Calculated properties

* berthierite (FeSb2S4) (Pnma, orthorhombic): optB88-vdW calculated minimum vertical gap between the valence and conduction bands 0.59 eV